Calculated properties

When Zr2Pt2AlBi (space group I-42d) is calculated with r2SCAN, the elastic stiffness constant C11 is 208 GPa, the elastic stiffness constant C12 is 101 GPa, the elastic stiffness constant C13 is 97.2 GPa, the elastic stiffness constant C33 is 207 GPa, the elastic stiffness constant C44 is 67.5 GPa and the elastic stiffness constant C66 is 66.7 GPa.

We ran r2SCAN on tetragonal SrNiRhSb2 (space group P4/nmm) and found that its elastic stiffness constant C11 is 136 GPa, its elastic stiffness constant C12 is 62.3 GPa, its elastic stiffness constant C13 is 70.4 GPa, its elastic stiffness constant C33 is 143 GPa, its elastic stiffness constant C44 is 44.8 GPa and its elastic stiffness constant C66 is 34.3 GPa.

We ran r2SCAN on monoclinic Y6CSe5 (space group C2/m) and found that its elastic stiffness constant C46 is 18.3 GPa.

When tetragonal Ag3InGa2Se6 (space group I-4) is calculated with r2SCAN+rVV10, the elastic stiffness constant C16 is 0.7 GPa.